an O vacancy near the interface of amorphous Al2O3 on ZnO(11-20), 3.5 Å into the amorphous Al2O3 from interface 2, at a site bonded to 3 Al by HSE06 (remark: one site in one model; one charge is only metastable; a nearby site is lower; a lower state of another sort isn't counted; not converged with the cell's size; a lower structure may be missing; this method missed its lab check; includes rebonding) -> vertical CTL from q = +1 to q = +2 with respect to the ZnO VBM 0.71 eV, reorganization energy in the final charge state, q = +1 → +2 2.17 eV, offset ΔQ of the potential energy minima in the configuration coordinate diagram, +2/+1 7.5 amu^½ Å